Simulation summary

* Mg2Ir5GaSi2 [P4/mbm]: r2SCAN theoretical E_gap 0.0 eV
* MgPtTeO6 [P42nm, No. 102]: r2SCAN theoretical E_gap 1.1 eV
* NaSr3Be3(BO3)3F4 [R3m, No. 160]: HSE06 theoretical E_gap 6.8 eV
* MgZr(PO4)2·4H2O [P-1, No. 2]: r2SCAN theoretical E_gap 5.2 eV
* C12H16CoN2O8 [Imm2]: HSE06 theoretical E_gap 3.5 eV
* YBrCl2 [C2/m, No. 12]: HSE06 theoretical E_gap 5.3 eV
* HoWO4Cl [C2/m, No. 12]: GW (G0W0@r2SCAN) (remark: 4f levels left out) theoretical E_gap 6.1 eV
* Ti2NbZn [P4/mmm]: r2SCAN theoretical E_gap 0.0 eV
* K2Pa2O5F2 [I4/mmm, No. 139]: r2SCAN theoretical E_gap 3.2 eV
* Ba3AsN [P63/mmc, No. 194]: HSE06 theoretical E_gap 1.5 eV
* RbMgMnTe3 [P21/m, No. 11]: HSE06 theoretical E_gap 0.4 eV
* C22H24Cl2Cu2F2N4O12 [P-1, No. 2]: HSE06 theoretical E_gap 3.1 eV
* CaBiRh2O6 [R3, No. 146]: HSE06 theoretical E_gap 0.3 eV
* Pt2NiSn [P4/mmm]: HSE06 theoretical E_gap 0.0 eV
* RbKTl2O2 [Cm, No. 8]: HSE06 theoretical E_gap 1.9 eV
* PrH2Cl [R-3m]: HSE06 (remark: 4f levels left out) theoretical E_gap 2.6 eV